Simulation summary

trigonal B2GeLa3Rh9 in P-3m1 by MACE-MPA-0 (machine-learned potential) => elastic constant C11 156.8 GPa, elastic constant C12 124.4 GPa, elastic constant C13 140.3 GPa, elastic constant C33 155.1 GPa, elastic constant C44 49.94 GPa
trigonal Cd4Mg2SeTe5 in P3m1, neutral Cd on the Te site (site 2 of 5), 48-atom cell by DFT (LDA) (remark: doubtful: the k-points may have missed a band edge, or a crossing of bands) => calculated gap between filled and empty levels 0.256 eV